Rb2Na(O2)4 (space group C2/m) by r2SCAN → wavelength (dip in reflectance) 730 nm, reflectance (dip in reflectance) 1 %
Ni2MnTe3 (space group P2_1/m) by r²SCAN+rVV10 → field gradient Vzz (Mn) -1.44 ×10²¹ V/m², field gradient's asymmetry (Mn) 0.89, quadrupole coupling size (Mn) 11.5 MHz, highest NQR line (Mn) 3.09 MHz
C10H7BrN2 (space group P21/c) by r²SCAN+rVV10 shifted to the HSE06 gap → refractive index at 589 nm (along b) 1.77, refractive index at 589 nm (at 4° from c) 1.95, refractive index at 589 nm (nearly perpendicular to the bc plane) 2.02
La3Cu4P4 (space group Immm) by r2SCAN → interband ε2 (3 eV) 12, interband ε2 (5 eV) 7.2
C3H5N5O (space group P2_1/c) by r²SCAN+rVV10 → elastic constant (C44) 7.4 GPa, elastic constant (C55) 17.5 GPa, elastic constant (C66) 11.0 GPa, elastic constant (C15) -12.5 GPa, elastic constant (C25) -10.5 GPa, elastic constant (C35) -4.4 GPa
NdPdAs (space group P6_3/mmc) by r2SCAN → nearest neighbours (Pd–As) 2.51 Å, nearest neighbours (Nd–Pd) 3.19 Å
Sr2SnTe2S2 (space group P2_1/m) by r²SCAN+rVV10 → nearest neighbours (Sn–S) 2.43 Å, nearest neighbours (Sn–Te) 2.68 Å, nearest neighbours (Sr–S) 3.05 Å
SrMnGe (space group P4/nmm) by r²SCAN+SOC → magnetic anisotropy constant 0.37 MJ/m³, magnetic anisotropy energy 0.17 meV per magnetic atom
BaAu4Al8Si (space group I4/mmm) by r2SCAN → mean Bader basin volume (Ba) 24.1 Å³, mean Bader basin volume (Au) 37.1 Å³, mean Bader basin volume (Al) 8.5 Å³, mean Bader basin volume (Si) 29.7 Å³
TiVCAs (space group P-3m1) by r2SCAN → reflectance (450 nm) 41 %, reflectance (550 nm) 49 %, reflectance (633 nm) 53 %, reflectance (650 nm) 54 %
ordered NbCuGe0.5Si0.5 (space group P4mm) by r2SCAN → quadrupole coupling size (Ge) 7.45 MHz, highest NQR line (Ge) 1.24 MHz, field gradient Vzz (Si) 0.08 ×10²¹ V/m², field gradient's asymmetry (Si) 0.00
Sn (space group I4_1/amd) by r2SCAN (remark: elastically unstable) → density 6.95 g/cm³ [experimental value: Sn (phase not stated): density 7.3 g/cm³ (293 K, higher of two allotrope values)]
Eu2SnS4 (space group Pbam) by r²SCAN+rVV10 → calculated band gap with spin-orbit coupling 0.00 eV
Y4Ru3Ag (space group P4/mmm) by r2SCAN → mean Bader charge (Y) 1.51 e, mean Bader charge (Ru) -1.65 e, mean Bader charge (Ag) -1.11 e
MnNiSb4 (space group P2/m) by r2SCAN → mean Bader charge (Mn) 0.53 e, mean Bader charge (Ni) -0.25 e, mean Bader charge (Sb) -0.07 e
MgHfSb (space group P4/nmm) by r2SCAN → elastic constant (C11) 125 GPa, elastic constant (C12) 60.3 GPa, elastic constant (C13) 44.8 GPa, elastic constant (C33) 159 GPa, elastic constant (C44) 39.8 GPa, elastic constant (C66) 67.7 GPa